Calculated properties

| crystal | symmetry | functional | pressure dependence ∂ν_i/∂P of the highest-frequency vibration [cm-1/GPa] | −d ln ω_max/d ln V | lowest Grüneisen parameter among modes from 50 cm-1 upward | bulk modulus [GPa] | lab value |
|---|---|---|---|---|---|---|---|
| Co2GeO4 | R-3m, no. 166 | r2SCAN+U | 5.0 | 1.32 | 0.06 | 196 | Co2GeO4 (Fd-3m): bulk modulus = 192 GPa |
| monticellite (CaMgSiO4) | - | DFT (r2SCAN) | 5.2 | 0.59 | 0.0 | 110 | bulk modulus = 113 GPa (olivine, single crystal, 300 K, isothermal, K' fixed at 4, natural sample with minor Fe, high-pressure X-ray diffraction) |
| magnesium zinc oxide (MgZn7O8) | Cm, no. 8 | DFT (r2SCAN) | 5.4 | 1.43 | -1.8 | 147 | - |
| cobalt nickel silicide (Co7NiSi16) | Fm-3m, no. 225 | DFT (r2SCAN) | 4.0 | 1.96 | 1.2 | 195 | - |
| MgAg2Zn | Fm-3m | DFT (r2SCAN) | 4.9 | 1.79 | 1.79 | 88 | - |
| tin tantalum sulfide (SnTa3S6) | P63/mcm, no. 193 | DFT (r2SCAN) | 2.7 | 0.48 | 0.2 | 67 | - |
| Y3Pd | Pnma | DFT (r2SCAN) | 4.6 | 1.50 | 0.0 | 53 | - |
| jadeite (NaAlSi2O6) | C2/c | DFT (r2SCAN) | 4.7 | 0.59 | 0.25 | 137 | bulk modulus = 143 GPa (jadeite, single crystal, 298 K, adiabatic) |
| Ti4GeSi3 | P21/m, no. 11 | DFT (r2SCAN) | 4.8 | 1.55 | 1.2 | 149 | - |
| triplite Mn2(PO4)F | - | r2SCAN+U | 6.2 | 0.61 | -1.8 | 111 | - |
| scandium ruthenium germanide (Sc4Ru7Ge6) | Im-3m, no. 229 | DFT (r2SCAN) | 3.0 | 1.90 | 1.1 | 174 | - |
| AgAuF4 | I4/mcm | DFT (r2SCAN) | 2.9 | 0.27 | -0.03 | 52 | - |